HSE06 hybrid DFT gives BeIrB3 (Pmn2_1, No. 31) a calculated bandgap of 2.0 eV.
rev-vdW-DF2 gives Na2N (I4/mmm) a calculated bandgap of 0.0 eV.
r2SCAN meta-GGA gives Al3Te5 (P2_1, No. 4) a volumetric mass density of 4.30 g/cc, an energy above the convex hull of competing phases of 85 meV per atom and a cohesive energy (E_coh) of 3.21 eV atom⁻¹.
HSE06 hybrid DFT predicts that Au3Sc3Sb4 (I-43d, No. 220) has a calculated smallest valence-to-conduction band separation at the same k-point of 1.05 eV and a bandgap calculated with spin–orbit coupling (SOC) of 0.76 eV.
r2SCAN meta-GGA gives InScO (R-3m, No. 166) a formation energy per atom of -2.2 eV atom⁻¹.
r2SCAN meta-GGA gives LaIr2Sn2 (P4/nmm) a net magnetic moment μ of 0.0 μB/atom.
r²SCAN+rVV10 predicts that KCs2Sb (F-43m, No. 216) has a bulk modulus of 14 GPa.
r²SCAN+D4 predicts that 2H-WS2 (P63/mmc) has an elastic shear modulus of 41 GPa and a Young modulus of 100 GPa. In the lab, WS2 (P63/mmc) shows a Young's modulus of 302.4 GPa (monolayer).
r2SCAN meta-GGA gives Nd3CaTe4 (Pm-3m, No. 221) a difference in reflectivity between polarization directions at a wavelength of 633 nm of 0 points, an avg. imaginary dielectric constant from band-to-band transitions (800–2500 nm) of 2.9, a ⟨σ_abs⟩/V over the 700–1350 nm band for a small sphere in H₂O of 30.4 μm² per μm³ and a ⟨σ_abs⟩/V over the 400–700 nm band for a small sphere in H₂O of 11.4 μm² per μm³.
r²SCAN+U predicts that HfFeBiPbO6 (R3, No. 146) has a maximum atomic magnetic moment μ_max of 4.02 μ_B, a magnetic polarization J of 0.00 T and an energy change from FM to the most stable non-FM ordering of -11 meV per magnetic atom.
r²SCAN+rVV10, from the Fermi surface gives PdCs4 (I4/mmm, No. 139) a ⟨ωp⟩ of 1.53 eV.
r2SCAN meta-GGA gives the (1 0 0) surface of perovskite calcium ferrate(IV) (Pnma, No. 62) a surface energy of 1.0 J/m^2.
HSE06 hybrid DFT gives SnBe2GeP4 (P-4m2, No. 115) a calculated smallest valence-to-conduction band separation at the same k-point of 1.71 eV.
r²SCAN+rVV10 gives the Ga3OCl5(1 0 -2) surface (P2_1/c, No. 14) a surface energy of 0.1 J/m^2.
r²SCAN+U gives TlCuO (P41) an atomic volume of 20 Å³/atom.
r2SCAN meta-GGA gives Bi3Ba4O11 (Amm2, No. 38) an atomic volume of 18 Å³/atom.
r2SCAN meta-GGA gives Hg2SrKSb2 (P-3m1, No. 164) a net magnetic moment μ of 0.0 μB/atom.
r2SCAN meta-GGA predicts that ZnMn2N3 (Immm) has a volumetric mass density of 6.52 g/cc, a cohesive energy (E_coh) of 4.05 eV atom⁻¹ and a density of states at the Fermi level of 0.237 per eV per atom.
HSE06 hybrid DFT predicts that IrAgS2 (R3m, No. 160) has an atomic volume of 18 Å³/atom.
r²SCAN+rVV10 gives the GaZnBa4N4(1 3 1) surface (Cmmm, No. 65) a surface energy of 0.5 J/m^2.
HSE06 hybrid DFT predicts that CuAg2O4 (P2_1/c, No. 14) has a calculated bandgap of 1.8 eV.
DD-r²SCANH with spin-orbit coupling predicts that MgCs2Cl4 (Pnma, No. 62) has a calculated bandgap of 8.7 eV.
r²SCAN+U predicts that Ti5B12O26 (C2) (remark: the magnetic order is undecided) has a net magnetic moment μ of 0.0 μB/atom.
HSE06 hybrid DFT gives barium digermanate (Cmce, No. 64) a HSE06 BTE lattice thermal conductivity κL in the best-conducting direction at 300 K of 5.73 W/(m K).